Computed values

[PBE+D3(BJ)] Al4TeSe2S (space group P3m1), neutral S monovacancy (V_S), 32 atoms per supercell: average outward breathing displacement of the defect's nearest neighbours = -0.131 Å, greatest distance moved by any host atom = 0.133 Å
[PBEsol] Ge2Si (space group P3m1), neutral Si monovacancy (V_Si) (site 4 of 4), 48 atoms per supercell: average outward breathing displacement of the defect's nearest neighbours = -0.556 Å, greatest distance moved by any host atom = 2.110 Å
[r2SCAN] SnNbS2 (space group P6_3/mmc), neutral Sn monovacancy (V_Sn), 32 atoms per supercell: density of electronic states g(E) within roughly 0.4 eV on either side of the Fermi level = 0.402 states/eV per atom
[r²SCAN+rVV10] BN (space group P-6m2), sheet, 5 layers: E_vac − E_CBM = 1.09 eV [experimental value: BN (cubic, F-43m): electron affinity -0.3 eV]
[GLLB-SC] ordered InSe0.5S0.5 (space group P3m1), 2D sheet, 3-layer slab: hole effective mass (harmonic mean over directions) = 2.524 m_e
[r2SCAN] Al6As2PSb3 (space group P31m): calculated E_g = 0.78 eV
[PBE] Cd3SeTe2 (space group P3m1), (11-20) surface, 6.9 Å film: E_vac − E_CBM = 3.99 eV
[PBE] Mg6As2BiSb (space group Fmm2), neutral Mg monovacancy (V_Mg) (10-fold site), 30-atom supercell, referenced to the pure elements: defect formation enthalpy ΔH_f = 1.03 eV
[r2SCAN] InGaAlP3 (space group Imm2): ΔH_f = -0.53 eV atom⁻¹
[LDA+SOC] PtRu2(010) (space group Immm), film 5.7 angstroms in thickness: density of electronic states g(E) within roughly 0.2 eV on either side of the Fermi level = 1.452 states/eV per atom
[LDA] NbC (space group F-43m), Al-for-Nb substitution (Al_Nb), on 1 of 16 sublattice sites: density of electronic states g(E) within roughly 0.4 eV on either side of the Fermi level = 0.497 states/eV per atom
[PBE] PtNi2 (space group I4/mmm): total magnetic moment per atom = 0.55 Bohr magnetons per atom